Crystal; Symmetry; Functional; Enthalpy of formation [eV per atom]
Cu2Sr3O5; Immm; r2SCAN+U; -2.22
Hg5Se4S; P3m1; r2SCAN+rVV10; -0.21